HSE06 on r2SCAN geometries run on InGaZnO₄ in the amorphous state, Ga atom (bonded to 4 O at 1.82 to 1.92 Å), defect-free, quenched sample 5 (remark: such values missed their lab check; a learned potential made the glass) finished: ⁷¹Ga NMR quadrupolar coupling parameter C_Q = -20.1 MHz